Calculated properties

r2SCAN run on Sr2CuFeO3S in P4/nmm finished: mean atomic volume = 14.8 A^3/atom